At the r2SCAN shifted to the HSE06 gap + SOC level, trigonal Cs₃BaPb₂Cl₉ (P-3m1) shows a refractive index n (λ → ∞) of 1.78, an ε∞ of 3.16, a n at 589 nm of 1.84, an optical anisotropy Δn in the long-wavelength limit of 0.007, a 589 nm birefringence of 0.008 and an Abbe number Vd of 16. According to r2SCAN+rVV10, WCl6 (R-3) has a calculated minimum vertical band gap in the presence of SOC of 1.79 eV. At the r2SCAN+rVV10 shifted to the HSE06 gap level, NaBiCl4 (C2/c) shows a RI at 589 nm (along a) of 1.92, a real part of the refractive index for E ∥ b at 589 nm of 1.94 and a RI (λ = 589 nm, ⊥ ab plane) of 1.95. According to r2SCAN+rVV10, AlI3Cl4 (Pmn21) has a 3p orbital population per Al atom (occupied states) of 1.5, a 5p orbital population per I atom (occupied states) of 4.8, an I 5p-band center vs. VBM (occupied states) of -2.07 eV, a 3p orbital population per Cl atom (occupied states) of 5.5 and a Cl 3p-band center vs. VBM (occupied states) of -2.15 eV. According to r2SCAN + SOC, orthorhombic FrFe₂S₃ (Cmcm) has a magneto-crystalline anisotropy energy density K_MCA of 0.025 MJ/m³ and a magnetocrystalline energy of 0.012 meV per magnetic atom. According to r2SCAN+rVV10, monoclinic RbPu₂SbS₈ (Cm) has a Bader volume averaged over Rb sites of 25.1 Å^3, a Bader volume averaged over Pu sites of 18.2 Å^3, a Bader volume averaged over Sb sites of 25.4 Å^3 and a Bader volume averaged over S sites of 27.0 Å^3. According to r2SCAN+rVV10, monoclinic Tl₃Nd₂AcTe₆ (C2/m) has a formation energy per atom of -1.27 eV atom⁻¹. At the r2SCAN+rVV10 level, trigonal NaZnInCl₆ (P-31c) shows a formation energy relative to the convex hull of 4 meV per atom, an energy of cohesion of 3.08 eV atom⁻¹ and a theoretical density of 3.26 g cm⁻³. At the r²SCAN level, tetragonal Ca₂Ni₃RuGe₄ (P-4m2) shows a ρλ product along the least favorable axis of 27.9 ×10⁻¹⁶ Ω m². According to r²SCAN, tetragonal CaIr₄P₃ (P4/mmm) has an elastic shear modulus of 97.7 GPa, a tensile modulus of 248 GPa, a Poisson coefficient of 0.27, a theoretical density of 12.3 g cm⁻³, a bulk modulus of 171 GPa and an elastic anisotropy (universal index) of 0.88. According to r2SCAN shifted to the HSE06 gap + SOC, rhombohedral IrTe₂Cl (R3m) has a refractive index at 589 nm (E ⊥ c) of 4.56 and a c-axis refractive index at 589 nm of 3.47. According to r2SCAN+rVV10, triclinic C₁₅H₁₈ClIN₂O₂Pt (P-1) has a formation energy per atom of -0.18 eV atom⁻¹.